DFT results

CuAl8 (I4/mmm) was studied in PBEsol, where its density of states within about 0.2 eV of the Fermi level equals 0.323 states/eV per atom, its shear modulus (Hill average) equals 46.84 GPa, its Young's modulus (Hill average) equals 119.9 GPa, its elastic constant C11 equals 158.0 GPa, its elastic constant C12 equals 58.67 GPa and its elastic constant C13 equals 58.03 GPa.

Within r²SCAN, Mg3HfCo8 (P3m1) is found to have a density of states within about 0.4 eV of the Fermi level of 0.813 states/eV per atom, a spin polarisation near the Fermi level of -55.23 % and a largest spin moment on one atom of 1.797 μB.

Zr2GeC MAX phase was studied in r²SCAN+SOC, where its theoretical band gap equals 0.00 eV.

Within PBEsol, In2AlPAs2 (Imm2) is found to have a lowest optical phonon at the zone centre (negative if imaginary) of 49.99 cm⁻¹.

Within MACE-MPA-0+D3(BJ) (machine-learned potential), Na2BiSbO4 (C2) is found to have a bulk modulus of 48 GPa.

Within HSE06, Ca2MgZnN (P4/mmm) is found to have an elastic constant C33 of 108.2 GPa, an elastic constant C44 of 45.09 GPa, a Poisson's ratio (Hill average) of 0.219, a longitudinal speed of sound in a polycrystal of 5.979 km/s, a transverse speed of sound in a polycrystal of 3.588 km/s and an elastic Debye temperature of 430.2 K.

Ag3Cu2NiSb2 (R3m) was studied in LDA, where its energy of formation equals 0.15 eV per atom.

Within r²SCAN, V2CrFe (Fm-3m) (remark: doubtful: a missing or small moment may come from starting with too little spin, or none) is found to have a bulk modulus of 250 GPa.

Within MACE-MPA-0 (machine-learned potential), Ta7Pt6 (R-3m) (uniaxial [11-20] strain of -1.5%) is found to have an energy relative to the unstrained cell of 3.393 meV/atom and a uniaxial stress, positive in tension of -4.429 GPa.

V3Fe (Pm-3n) (on the lattice of V3Rh) was studied in optB86b-vdW, where its largest spin moment on one atom equals 0.000 μB.

rhombohedral Bi (R-3m) was studied in PBEsol, where its density of states within about 0.2 eV of the Fermi level equals 0.107 states/eV per atom.

Within PBEsol, dibismuth tetroxide (P42/mnm) (starting from the rutile prototype) is found to have an energy of formation of -1.05 eV per atom.

Within SCAN+rVV10, C34H16 (P21/c) (-1.5% biaxial strain in the (001) plane) is found to have a hole mass (harmonic mean over directions) of 2.771 m_e.

manganese metagermanate (R32) was studied in r²SCAN+rVV10 (remark: not the ground state), where its net moment equals 1.00 μB per atom.

Within r²SCAN+D3(BJ), BaIn2O4 (R-3m) (fixed BaBi2O4 cell) is found to have an elastic constant C33 of 136.1 GPa, an elastic constant C44 of 26.00 GPa and a Poisson's ratio (Hill average) of 0.204.

Within r²SCAN, Ag2CoSnS4 (I-4) (+1% isotropic strain within the (001) plane) is found to have a strain normal to the (001) plane of -1.487 %.

Ge2Sb4SeTe7 (Pm) (+1.12% shear strain between [010] and [001]) was studied in r²SCAN+rVV10, where its energy relative to the unstrained cell equals 0.213 meV/atom and its shear stress equals 0.195 GPa.

Within HSE06, silver aluminum disulfide (P3m1) (ε = +1% along [11-20], all other strain components zero) is found to have a theoretical smallest direct gap of 2.939 eV, an energy relative to the unstrained cell of 0.713 meV/atom and a uniaxial stress, positive in tension of 1.265 GPa. In the lab, unstrained AgAlS2 (chalcopyrite, I-42d) shows a band gap of 3.13 eV.

scheelite-type lutetium vanadate (I41/a) ([001], [100] shear strain component = +2.25%) was studied in PBEsol, where its hole mass (harmonic mean over directions) equals 1.996 m_e, its energy relative to the unstrained cell equals 1.055 meV/atom and its shear stress equals 1.324 GPa.

Within SCAN+rVV10, C6H8O4 (P1) (+1.2% isotropic strain within the (010) plane) (remark: doubtful) is found to have a mean electron mass of 2.72 electron masses.

CoAs (P63/mmc) was studied in PET-OMat-S (machine-learned potential), where its energy of formation equals -0.26 eV per atom. In experiments on CoAs (Pnma), the formation enthalpy is -56.9 kJ/mol.

Within MS-B86bl, CaCuOSe (P4/nmm) is found to have a density of states within about 0.2 eV of the Fermi level of 0.886 states/eV per atom.

Au6InSn2 (C2/m) ([100], [010] shear strain component = +1.5%) was studied in PBEsol, where its mean distance to the nearest neighbour equals 2.832 Å, its shortest distance from In to its first shell of neighbours equals 2.834 Å and its longest distance from In to its first shell of neighbours equals 2.913 Å.

Within PBEsol, PtNi (Pmmn) (uniaxial [001] strain of +1%) is found to have a longest distance from Pt to its first shell of neighbours of 2.778 Å and a mean transverse strain of -0.382 %.

wurtzite mercury(II) telluride (P63mc) was studied in MACE-MPA-0 (machine-learned potential), where its lowest optical phonon at the zone centre (negative if imaginary) equals 24.06 cm⁻¹.

Within PBEsol, CsIBr6 (P-1) (P1 before optimization) is found to have a volume of 39.1 Å³ per atom.

RaMgPH (P3m1) was studied in r²SCAN, where its energy of formation equals -0.87 eV per atom.

Within PBEsol, Ni5Ag3 (Pmm2) is found to have a net moment of 0.28 μB per atom.

CaLaAlSn (Amm2) (fixed CaLaGaSn cell) was studied in HSE06, where its transverse speed of sound in a polycrystal equals 2.644 km/s and its elastic Debye temperature equals 282.9 K.

Within PET-OMat-S (machine-learned potential), Y5LiIn4 (P4/mmm) is found to have a volume of 26.3 Å³ per atom.

Within HSE06, carbon dioxide (C2/m) is found to have a mean distance from the C site to its 4 nearest neighbours of 1.379 Å.

Within vdW-DF2, CdSr2MoO5 (Immm) is found to have a mean electron mass of 1.31 electron masses.